DFT results

| formula | system | theory | remark | result |
|---|---|---|---|---|
| decomposition of surface-bound C2H6 to surface-bound C2H5 and hydrogen adatom on Ir(100) | - | optB88-vdW//rev-vdW-DF2 | the same calculation in rev-vdW-DF2 missed its lab check | activation energy (Ea) relative to the adsorbed reactant state 0.40 eV; ETS relative to the gas-phase reactant 0.05 eV |
| RhH(CO)4* → Rh(CO)4* + H* on Rh(111) already carrying 6.0 × 10¹⁴ NH/cm² | slab cell with a surface area of 1.01 nm² | rev-vdW-DF2 | this method missed its lab check on clean surfaces' barriers; a bond is so stretched that an adsorbate may be little more than its pieces; the layer rearranges into a higher form than its reference, and a lower one may exist; an adsorbed state may be short-lived; it may split as it lands; the top lies below the separated reactants or products | activation energy (Ea) relative to the adsorbed reactant state -0.07 eV |
| N(CH3)2 loss from Al(CH2CHCH2)(N(CH3)2)* to give Al(CH2CHCH2)* + N(CH3)2* on NiAl(100) (Al-terminated) | - | RPBE//rev-vdW-DF2 | - | activation energy (Ea) relative to the adsorbed reactant state 0.81 eV |
| CH3N(CH2)CH2CH2N(CH3)CH3* → CH3N(CH)CH2CH2N(CH3)CH3* + H* on the Al-terminated Ni2Al3(10-11) surface | - | r2SCAN+rVV10//rev-vdW-DF2 | the same calculation in rev-vdW-DF2 missed its lab check; the barrier may be too low, as DFT didn't follow the whole path | activation energy (Ea) relative to the adsorbed reactant state 1.32 eV |
| the reaction HCOOH* → CHOH* + O* on Mo(110) precovered with 1.1 PhMe per nm² | 1.75 nm² cell | RPBE//rev-vdW-DF2 | - | activation energy (Ea) relative to the adsorbed reactant state 0.53 eV; reverse activation barrier from the separately adsorbed products 1.55 eV |
| elementary step CH3CH2OH* → CH3CHOH* + H* on the Ru(0001) surface precovered by 3.1 Me-amd nm⁻² | 1.59 nm² cell, Me-amd: N,N'-dimethylacetamidinate | RPBE//rev-vdW-DF2 | the reactant is unbound in this method, so this means little | activation energy (Ea) relative to the adsorbed reactant state 1.65 eV |